Computed values

Formula; Symmetry; Case; Theory; Remark; Tungsten-183 principal hyperfine parameter of least magnitude [MHz]; ¹⁸³W hyperfine tensor principal value of intermediate magnitude [MHz]; Largest-magnitude principal value of the ¹⁸³W hyperfine tensor [MHz]
ordered Hf0.5Zr0.5O2; Pc, No. 7; lanthanum-tungsten pair (La_Hf–W_Hf), polar orthorhombic phase, Hf and Zr in alternate (001) planes, charge -2, spin 3/2, about C1 symmetry, nucleus: W with 6 O at 2.07 to 2.19 Å, part of the defect and with the most spin; DFT-HSE06; "transition-metal guests' couplings missed their lab check; much of the isotropic part may be the PAW potential's error; the PAW potential made test molecules' isotropic parts too large; the orbital term is left out, and may be large; the isotropic part lacks core polarization; in a test radical the isotropic part was over 25% off the all-electron value"; -134; -138; -143